Calculated properties

the orthorhombic InS(010)/rhombohedral KPrTe2(0001) heterojunction was studied in r²SCAN+rVV10 with HSE06 band edges (remark: 4f levels left out), where its valence band offset ΔEv (positive if lower in KPrTe2) equals -2.14 eV and its conduction band offset ΔEc (positive if lower in KPrTe2) equals -1.85 eV.
Within r²SCAN+rVV10, trigonal La2O2S(01-11) on top of monoclinic BiVO4(11-1) is found to have a work of separation W_sep of 0.64 J/m2, a shortest film–substrate distance of 2.11 Å and an interfacial dipole of -0.16 eV.
Within r²SCAN with HSE06 band edges, the Hf5Ga3/Si(111) metal-semiconductor junction (remark: this method failed its lab check) is found to have an n-type SBH of 0.44 eV and a p-type SBH of 0.68 eV.
Within r²SCAN with HSE06 band edges, the CoSi2/Si(111) metal-semiconductor junction, with interfacial Pt (remark: this method failed its lab check) is found to have an n-type SBH of 0.53 eV and a p-type SBH of 0.59 eV.
S in place of N at the interface of Pt(001) on GaN(0001) (1.42×10¹⁴ per cm²) was studied in DFT-r2SCAN (remark: the reference site may not be converged; a lone dopant may differ; an idealized interface; this method failed its lab check on Si and Ge), where its segregation energy from bulk GaN equals -1.94 eV.
Within r²SCAN+rVV10 with HSE06 band edges, the HfTe2/ML phosphorene junction (remark: this method failed a lab check: a barrier's change between two contacts, against spectra) is found to have an n-type SBH of 0.95 eV and a p-type SBH of 0.567 eV.
Pa-3 CoS2(100) on F-43m GaP(100) was studied in r²SCAN+rVV10 with HSE06 band edges (remark: this method failed a lab check: a barrier's change between two metals on one substrate), where its n-type SBH equals 1.67 eV and its p-type SBH equals 0.54 eV.
P21/m TiS3(001) on R-3c AlF3(11-20) was studied in r²SCAN+rVV10, where its work of separation W_sep equals 0.18 J/m2, its shortest film–substrate distance equals 3.15 Å and its interfacial dipole equals -0.15 eV.
the Ti(0001)/ML TiS3 junction was studied in r²SCAN+rVV10 with HSE06 band edges (remark: the sheet didn't stay whole; this method failed a lab check: a barrier's change between two contacts, against spectra), where its n-type SBH equals -0.01 eV and its p-type SBH equals 1.126 eV.
the largely disordered Ti3Ni/a-Al2O3 interface, with 7 interfacial O atoms per nm² was studied in DFT-r2SCAN (remark: a learned potential made the glass; this method failed its lab check), where its Φm,eff equals 3.534 eV.
Within r²SCAN+rVV10 with HSE06 band edges, P-4m2 InGaP2(001) [zincblende (100)] on F-43m GaAs(100), fit 2 (remark: not checked against measurements) is found to have a valence band offset ΔEv (positive if lower in GaAs) of -0.41 eV and a conduction band offset ΔEc (positive if lower in GaAs) of 0.07 eV. As measured, the interface of Ga0.5In0.5P with GaAs has a conduction band offset of 221 meV (Ga0.5In0.5P's edge is the higher, film, lattice-matched, from well depth fitted to low-temperature absorption spectrum, infrared intersubband absorption). As measured, the interface of GaAs with In0.5Ga0.5P has a valence band offset of 0.29 eV (GaAs's edge is the higher).
Within r²SCAN+rVV10 with HSE06 band edges, Cu(001) bonded to TiO2(001) (brookite structure) is found to have an n-type SBH of 0.52 eV.
the crystalline IrZn/a-Al2O3 interface was studied in DFT-r2SCAN (remark: a learned potential made the glass), where its electrode work function (WF) after interface cleavage equals 4.960 eV and its unrelaxed W_sep equals 1.241 J/m2.
crystalline HfMoN2 on amorphous Al2O3 with 7 O/nm² between them was studied in DFT-r2SCAN (remark: a learned potential made the glass), where its electrode work function (WF) after interface cleavage equals 5.634 eV.
Within HSE06 + SOC, the In0.0625Ga0.9375As/Zn0.6875Mg0.3125Se heterojunction on GaAs(110) (remark: this method failed a lab check: barrier for electrons) is found to have a conduction band offset ΔEc (positive if lower in In0.0625Ga0.9375As) of 0.182 eV.
the tetragonal BaAu2O4(112)/cubic SrSe(100) heterojunction was studied in r²SCAN+rVV10 with HSE06 band edges, where its valence band offset ΔEv (positive if lower in SrSe) equals -0.74 eV and its conduction band offset ΔEc (positive if lower in SrSe) equals -0.67 eV.